Computed values

Formula	Theory	Remark	Result
reaction MoHCp(CO)2* → MoH(CO)2* + (Cp)* on Mo(110)	rev-vdW-DF2	this method missed its lab check; a lower path, on which other bonds change too, may exist; DFT didn't follow the whole path	reaction barrier measured from the adsorbed reactant 2.05 eV
dissociation of adsorbed CH<sub>3</sub>CHCH<sub>2</sub> into adsorbed CH<sub>2</sub>CHCH<sub>2</sub> and H on Ru(0001)	RPBE//rev-vdW-DF2	-	reaction barrier measured from the adsorbed reactant 0.46 eV; apparent activation barrier, referenced to the gas-phase reactant 0.10 eV